DFT results

SiC [P63mc, No. 186], polytype 4H, balanced biaxial tensile strain parallel to (0001), thickness free to relax by DFT-r2SCAN -> d(Si–C) of the most stretched bond at biaxial strain ε = 10% 2.044 Å, d(Si–C) of the most stretched bond at biaxial strain ε = 12% 2.077 Å, d(Si–C) of the most stretched bond at biaxial strain ε = 14% 2.111 Å, d(Si–C) of the most stretched bond at biaxial strain ε = 16% 2.145 Å, d(Si–C) of the most stretched bond at biaxial strain ε = 18% 2.180 Å, d(Si–C) of the most stretched bond at biaxial strain ε = 20% 2.215 Å